Simulation summary

binary-encounter-Bethe (BEB) theory on G0W0 levels//ωB97X-D3(BJ) gives gaseous Mo(OAc)2 (name: bis(acetato)molybdenum) (remark: not checked against measurements) a maximum total EI cross section of 21.5 Å² and a peak position of the electron-impact ionization cross section of 84 eV.

binary-encounter-Bethe (BEB) theory on G0W0 levels//ωB97X-D3(BJ) gives gaseous AsMe3 (name: trimethylarsine) (remark: this method missed its lab check) a maximum total EI cross section of 14.2 Å².

binary-encounter-Bethe (BEB) theory on Hartree-Fock orbitals with an ωB97M-V threshold predicts that gaseous BPhCl2 (name: dichloro(phenyl)borane) (remark: this method missed its lab check) has a maximum total EI cross section of 19.5 Å².

binary-encounter-Bethe (BEB) theory on Hartree-Fock orbitals with an ωB97M-V threshold predicts that gaseous SbCl3(OH2) (name: aquatrichloroantimony) (remark: this method missed its lab check) has a maximum total EI cross section of 15.2 Å².

binary-encounter-Bethe (BEB) theory on Hartree-Fock orbitals with an ωB97M-V threshold predicts that gaseous Mn(NH2)(CO)3 (name: amidotricarbonylmanganese) (remark: not checked against measurements) has a maximum total EI cross section of 13.3 Å² and a peak position of the electron-impact ionization cross section of 98 eV.

binary-encounter-Bethe (BEB) theory on G0W0 levels//ωB97X-D3(BJ) predicts that gaseous GeCl4(PMe3) (name: tetrachloro(trimethylphosphine)germanium) (remark: this method missed its lab check) has a maximum total EI cross section of 30.5 Å².

binary-encounter-Bethe (BEB) theory on G0W0 levels//ωB97X-D3(BJ) predicts that gaseous SbH2(NH2) (name: amidodihydridoantimony) (remark: this method missed its lab check) has a maximum total EI cross section of 8.54 Å².

binary-encounter-Bethe (BEB) theory on G0W0 levels//ωB97X-D3(BJ) predicts that gaseous RuOF2 (name: difluorooxoruthenium) (remark: not checked against measurements) has a maximum total EI cross section of 8.74 Å² and a peak position of the electron-impact ionization cross section of 103 eV.

binary-encounter-Bethe (BEB) theory on Hartree-Fock orbitals with an ωB97M-V threshold predicts that gaseous Zn(O2CH) (name: (formato)zinc) (remark: this method missed its lab check) has a maximum total EI cross section of 7.12 Å².

binary-encounter-Bethe (BEB) theory on G0W0 levels//ωB97X-D3(BJ) predicts that gaseous PCl2(hmds) (name: (bis(trimethylsilyl)amino)dichlorophosphine) (remark: this method missed its lab check) has a maximum total EI cross section of 38.4 Å².

binary-encounter-Bethe (BEB) theory on Hartree-Fock orbitals with an ωB97M-V threshold predicts that gaseous ZnMe(CH2Ph) (name: (benzyl)(methyl)zinc) (remark: this method missed its lab check) has a maximum total EI cross section of 21.1 Å².

binary-encounter-Bethe (BEB) theory on G0W0 levels//ωB97X-D3(BJ) gives gaseous NbH (name: niobium monohydride) (remark: not checked against measurements) a maximum total EI cross section of 8.10 Å² and a peak position of the electron-impact ionization cross section of 52 eV.